We ran HSE06 on oxygen vacancy near the a-HfO2/a-InGaZnO4 interface (layer: amorphous InGaZnO4, distance from interface 2: 0.1 Å, bonded atoms: 2 Hf + 1 In + 1 Zn) (remark: one site in one model; one charge is only metastable; a nearby site is lower; a lower state of another sort isn't counted; a lower structure may be missing; this method missed its lab check; includes rebonding) and found that its offset ΔQ of the potential energy minima in the configuration coordinate diagram, +2/0 is 16.7 amu^½ Å. When an In atom (bonded to 6 O; 2.85 Å from the defect) at interstitial H (charge +1; as a hydroxyl; nearest metals Zn at 2.3 Å, Zn at 2.4 Å, In at 2.7 Å, In at 2.8 Å and Ga at 2.9 Å) in amorphous multicomponent oxide with In, Ga and Zn cations in a mole ratio of 4:2:3 is calculated with r2SCAN (remark: not checked against measurements; a learned potential made the glass; the structure isn't a minimum in HSE06; includes a lasting rearrangement of the glass; without the cell's charged background, about 0.2 eV higher per unit of positive charge; with the core hole its sign may differ), the initial-state chemical shift of the In 1s binding energy from its mean in the defect-free film is 0.07 eV and the ΔEB(In 1s, initial state) with respect to the same site in the defect-free cell is 0.19 eV. When a single Co adatom on one-layer WS2 is calculated with r2SCAN+rVV10 (remark: this method missed its lab check on barriers), the lowest hopping diffusion barrier is 0.870 eV. We ran ωB97M-V/SMD//B3LYP-D4 on the second saddle point along the path for aqueous-phase Si–N cleavage by HF2⁻ in a Si(NH2)3–NHSi(OH)3 cluster representing silicon nitride (3 further explicit waters, etchant at 1 mol/L, associative path; at this point: 2 H transfers) and found that its Wiberg bond order between the central Si and the leaving N is 0.63, its q_IAO(central Si) is 1.76 e and its net atomic charge of the leaving N from IAO population analysis is -1.14 e. We ran r2SCAN+rVV10 on scandium-doped ZrO2 in the polar Pca2_1 phase, Sc on 6.25% of cation sites with compensating V_O on 1.56% of O sites ((001) film, biaxial strain ε = -3%, one quasi-random cation arrangement in a Zr30Sc2O63 cell) and found that its crystal volume per cation-sublattice site is 32.56 Å^3, its d_polar, anion average, referenced to fluorite sites is 0.294 angstrom and its average in-plane stress (positive = tensile, negative = compressive) is -14.8 GPa. When anatase-type TiO2 with Ti-site co-doping by 1 Y and 1 Ta per 16 formula units (energetically most favorable arrangement found, stress-free cell (P1), referred to ideal anatase axes with a ≤ b, mechanically clamped single-domain response at 0 K) is calculated with r2SCAN+rVV10 with PBEsol's Born charges and ε∞ (remark: this method missed its lab check; the cell is polar, so this may be a frozen ferroelectric's response), the smallest eigenvalue of the static dielectric tensor is 25.7, the intermediate principal static relative permittivity is 53.8 and the largest principal static dielectric constant is 61.2. When the third transition state in the aqueous oxidation of the Ge-H bond of GeF3-H by peracetic acid (3 further explicit waters, etchant at 1 mol/L, multistep oxidation; at this point: Ge-O forms, H-O forms, Ge-H breaks, O-O breaks and 2 H transfers) is calculated with ωB97M-V/SMD//B3LYP-D4 (remark: probably too high, as this functional overestimates saddles with a long O-O bond), the Wiberg bond order between the central Ge and the leaving H is 0.52, the q_IAO(central Ge) is 1.66 e, the net atomic charge of the leaving H from IAO population analysis is -0.04 e and the WBI(Ge–O, forming) is 0.05. We ran scalar-relativistic r2SCAN on an isolated neutral He–He atom pair (lowest state found, E(AB) − E(A) − E(B)) (remark: this method missed its lab check on noble gases' repulsion below 80 eV) and found that its interatomic potential at 2 Å is 0.074 eV and its interatomic potential at 2.2 Å is 0.036 eV. When (0001) cleavage of tantalum nitride (P-6m2) (WC-type, cleaved between atomic layers 1.44 Å apart to give Ta- and N-terminated surfaces) is calculated with r2SCAN (remark: r2SCAN probably overstates the clean faces' magnetism), the rigid decohesion energy at an opening of 0.15 Å is 0.394 J/m^2, the rigid decohesion energy at an opening of 0.3 Å is 1.372 J/m^2, the rigid decohesion energy at an opening of 0.45 Å is 2.664 J/m^2, the rigid decohesion energy at an opening of 0.56 Å is 3.688 J/m^2, the rigid decohesion energy at an opening of 0.6 Å is 4.063 J/m^2 and the rigid decohesion energy at an opening of 0.8 Å is 5.850 J/m^2. We ran r2SCAN+rVV10 on polar orthorhombic (Pca21) Hf0.5Zr0.5O2 with Cr on 12.5% of the cation sites and compensating vacancies on 3.12% of the O sites (stress-free, one quasi-random Hf14Zr14Cr4O62 cell) and found that its average AIM (Bader) charge of Cr is 1.86 e, its average AIM (Bader) charge of Hf is 2.72 e, its average AIM (Bader) charge of Zr is 2.68 e and its average AIM (Bader) charge of O is -1.34 e. We ran RPBE ΔSCF on r2SCAN+rVV10 geometries on an N atom (bonded to 2 H and C, and to Cu of the surface) of intact adsorbed aniline on bare Cu(111) surface (adsorbate coverage of 1.14 per nm²) (remark: its lab check passed, but had no case like this) and found that its EB(N 1s) (EF = 0, calibrated to one experimental line) is 400.20 eV. We ran r2SCAN+rVV10 on a shorted capacitor of wurtzite Al0.67Sc0.33N (0001) between Pt(111) electrodes (8 cation planes thick, ordered alloy with zigzag chains of the rarer cation, fcc Pt strained to fit the film, abrupt single-domain model, with 2/3 N added for each outermost cation at its top interface, polarized away from the top interface, planes counted from the interface that the polarization points away from) (remark: not checked against measurements; an electrode reconstructed) and found that its N(EF) in cation plane 7 is 0.011 per eV per cation and its N(EF) in cation plane 8 is 0.018 per eV per cation. When a surface Ir atom (bonded to 9 Ir, and to Cl of the adsorbate; level with the adsorbate-free surface's top heavy atom; one of 3 alike) beside reacted SiMe3Cl (split into C3H9Si (on Ir) and Cl (on Ir)) on bare Ir(111) (coverage 0.98 per nm²) is calculated with PBEsol ΔSCF on r2SCAN+rVV10 geometries (remark: its lab check passed, but had no case like this; other products may be lower), the EB(Ir 4f7/2) (EF = 0, calibrated to one experimental line) is 60.46 eV and the binding energy offset of the iridium 4f7/2 photoemission peak from the substrate's own peak is -0.34 eV. We ran rev-vdW-DF2 on the band of the Mo-N stretch of N bonded to Mo and Si (mixed with the twist of NH2 bonded to two Si; Si-N stretch of N bonded to Mo and Si; one mode per cell) at the reacting site before the step N-MoF5* + N2H4 → N-MoF4(NHNH2)* + HF (earlier: MoF6 binds at N-H and loses F as HF; one surface proton had also moved) on β-Si3N4(0001) surface terminated with 6.0 NH2 and 6.0 NH per nm² (computational cell 1.5 nm² in area) and found that its average length of the stretching bonds is 1.783 angstrom. When the gas-phase reaction ZrCl3(OtBu) → ZrCl3(OH) + Me2C=CH2 is calculated with transition-state theory on ωB97M(2)//PBE0-D3(BJ) (remark: not checked against measurements), the log10(k∞/s⁻¹) at 200 °C is -7.7, the log10(k∞/s⁻¹) at 300 °C is -3.9 and the log10(k∞/s⁻¹) at 400 °C is -1.3. When CHC* dissociation into CH* and C* on Mo(110) with 6.2 preadsorbed O atoms per nm² (slab area 1.12 × 10⁻¹⁴ cm² per cell) is calculated with harmonic transition-state theory on rev-vdW-DF2 (remark: this method missed its lab check on clean surfaces' barriers), the log10(kf/s⁻¹) at 200 °C is -0.5, the log10(kf/s⁻¹) at 300 °C is 1.9 and the log10(kf/s⁻¹) at 400 °C is 3.6. We ran r2SCAN on Ar bound to the Al vacancy in scandium trialuminide (Pm-3m) (argon with 4 Sc and 8 Al in its coordination shell) and found that its lowest of the three local vibrational mode energies of Ar (host atoms fixed) is 15 meV, its Ar LVM energy (middle of 3 modes, fixed host) is 15 meV and its highest of the three localised-mode energies of argon (frozen host) is 20 meV. We ran r2SCAN+rVV10 on the reaction Si-O + HCl → Si-Cl + H-O of one molecule with one Si-O bond in organosilicate glass (SiCOH) with one methyl group to each Si (modelled as Si22C22O33H66) (at one 1.63 Å bond picked as typical, with the attacked Si bonded to 3 O and 1 C, and the leaving O to 2 Si at an angle of 133° to the bond, before the molecule comes) (remark: the glass is a bond-switching model) and found that its Bader charge on the attacked Si atom is 3.15 e and its Bader charge q(O) of the leaving atom is -1.64 e. We ran ωB97M-V without VV10//ωB97X-D3(BJ) on gaseous MgMeCl (name: chloro(methyl)magnesium) (remark: not checked against measurements) and found that its isotropic static electronic polarizability is 7.96 Å^3. We ran r2SCAN+rVV10 on pseudomorphic Ta on Ir(111) (2 monolayers) and found that its electron work function is 5.52 eV, its shortest distance between the first layer and substrate Ir atoms is 2.76 angstrom, its net atomic charge from Bader analysis, per first-layer atom is 0.52 e, its magnitude of the Hirshfeld spin moment per top-layer atom is 0.00 μB and its d-band center (εd) of the topmost layer relative to EF is 1.05 eV. When the As–Ga complex (As_N–Ga_i) in gallium nitride (defect charge of +3) is calculated with r2SCAN (remark: such values missed their lab check, which had only other elements), the initial-state chemical shift of the gallium 2p binding energy for one atom 1.2 Å from the centre of the defect, referenced to the perfect lattice is 3.00 eV, the initial-state Ga 2p core-level shift (CLS) in binding energy vs. pristine bulk, mean over 2 atoms 2.1 Å from the defect centre is 2.06 eV, the initial-state chemical shift of the gallium 2p binding energy for one atom 2.7 Å from the centre of the defect, referenced to the perfect lattice is 1.98 eV, the initial-state Ga 2p core-level binding-energy shift relative to the perfect crystal (single atom 3.0 Å from the defect center, lower value of the 2 inequivalent sites at that distance) is 1.27 eV, the Ga 2p BE(defective) − BE(pristine), initial state only, single atom, higher-valued of 2 kinds of site at 3.0 Å from the defect centre is 1.81 eV and the initial-state chemical shift of the gallium 2p binding energy for one atom 3.3 Å from the centre of the defect, referenced to the perfect lattice is 1.24 eV. When the product complex of the gas-phase reaction Si(CH3)2(N(CH3)2)2 + cyclo[NHSiH2NHSiH2] → Si(CH3)2(N(CH3)2)(cyclo[NSiH2NHSiH2]) + HN(CH3)2 (singlet; second reactant: a molecular model of a silazane ring of two Si; surface modeled: silicon nitride) is calculated with ωB97X-D3(BJ), the r_N–Si (extra reactant–reactant bond) is 2.17 angstrom, the Mayer bond order (MBO) of the additional N–Si bond linking the reactants is 0.41 and the Σq_Hirshfeld (atoms of reactant 1) is 0.29 e. We ran transition-state theory with Eckart tunneling on ωB97M-V//ωB97X-D3(BJ) on the gas-phase conversion of SiH(CH3)3 to CH3SiH(CH3)SiH3 via silylation by SiH4 with release of CH4 (remark: not checked against measurements) and found that its log10 rate constant (cm3 molecule-1 s-1, 100 °C, high-P limit) is -57.3, its log10 rate constant (cm3 molecule-1 s-1, 200 °C, high-P limit) is -47.9, its log10 rate constant (cm3 molecule-1 s-1, 300 °C, high-P limit) is -41.7 and its log10 rate constant (cm3 molecule-1 s-1, 400 °C, high-P limit) is -37.3. When gaseous SO2F2 (name: sulfuryl fluoride) is calculated with r2SCAN-D4//ωB97X-D3(BJ) (remark: not checked against measurements), the vertical IE is 13.03 eV, the adiabatic IE is 12.54 eV and the vertical detachment energy of the anion is 4.06 eV.